Computed values

PET-OMat-S (machine-learned potential) run on TiTaC [P3m1] (remark: doubtful: the cell is unstable against strain in DFT) finished: second-order elastic constant C44 = 53.41 GPa, polycrystalline Poisson's ratio ν (Hill average) = 0.302, aggregate compressional wave velocity VP = 5.461 km s⁻¹, transverse sound velocity vt of the polycrystalline aggregate = 2.909 km s⁻¹, elastic Debye temperature θD = 405.8 K